Calculations on YTaO4 in Cmc21 with r²SCAN yield a static dielectric constant κ of 29.9.
With r²SCAN, we obtain for Cs3LaI4Br2 in P-4 a static dielectric constant κ of 7.8.
With r²SCAN, we obtain for TaAcO4 in No. 36 a static dielectric constant κ of 67.0.
With HSE, we obtain for sulvanite-type copper niobium selenide a static dielectric constant κ of 6.2.
Calculations on ScCsS2 in No. 194 with r2SCAN+rVV10 yield a static dielectric constant κ of 13.3.
Calculations on LiAu(OH)2 in Ibam with r2SCAN+D4 yield a static dielectric constant κ of 6.3.
With r²SCAN, we obtain for BaHf(PO4)2 in C2/m a static dielectric constant κ of 12.3.
With r2SCAN+rVV10, we obtain for TaTlBr5Cl3 in No. 1 a static dielectric constant κ of 13.8.
Calculations on Na3TeF in No. 221 with r²SCAN yield a static dielectric constant κ of 9.3.
With r2SCAN+rVV10, we obtain for BaAgBr3 in Cmcm a static dielectric constant κ of 10.7.
Calculations on β-tellurium trioxide with r2SCAN+rVV10 yield a static dielectric constant κ of 12.6.
Calculations on LuLiO2 in No. 141 with r²SCAN yield a static dielectric constant κ of 22.9.
With r2SCAN+rVV10, we obtain for LuNa3F6 in No. 146 a static dielectric constant κ of 5.0.
Calculations on LuOI in P4/nmm with r2SCAN+D4 yield a static dielectric constant κ of 13.6.
Calculations on ScLiSe2 in No. 166 with r2SCAN+rVV10 yield a static dielectric constant κ of 19.5.
Calculations on LiBi3S5 in C2/m with r2SCAN+rVV10 yield a static dielectric constant κ of 108.2.
With r²SCAN, we obtain for CdCN2 in R-3m a static dielectric constant κ of 11.1.
Calculations on NbLiTe2 in No. 194 with r²SCAN yield a static dielectric constant κ of 19.3.
With r²SCAN, we obtain for Ti3La2SrO10 in No. 63 a static dielectric constant κ of 59.3.
In experiments on BiFeO3 (R3c), the static permittivity is 40 (300 K, at 9.4 GHz). Calculations on alpha-bismuth ferrite with PBE+U yield a static dielectric constant κ of 45.3.
With r2SCAN+rVV10, we obtain for PbGa2GeS6 in P1 a static dielectric constant κ of 14.1.
Calculations on Ba3CaOCl6 in P63mc with r2SCAN+rVV10 yield a static dielectric constant κ of 8.5.
With r²SCAN, we obtain for Li3H2F in No. 164 a static dielectric constant κ of 11.0.
With r2SCAN+rVV10, we obtain for YZnAsO in P4/nmm a static dielectric constant κ of 23.3.
With r²SCAN, we obtain for Ti3Nd2O9 in No. 12 a static dielectric constant κ of 103.5.
With r²SCAN, we obtain for Nb3Na4SbO12 in No. 161 a static dielectric constant κ of 42.0.
Calculations on SrKF3 in No. 161 with r²SCAN yield a static dielectric constant κ of 5.9.
Calculations on ZnCa2N2 in No. 139 with r²SCAN yield a static dielectric constant κ of 14.0.
With r2SCAN+rVV10, we obtain for zircon scandium vanadate a static dielectric constant κ of 16.9.
With r²SCAN, we obtain for WTeO6 in No. 149 a static dielectric constant κ of 26.8.
With r²SCAN, we obtain for ZrYbO3 in No. 161 a static dielectric constant κ of 24.9.
Calculations on MoTaRbO6 in No. 9 with r²SCAN yield a static dielectric constant κ of 58.0.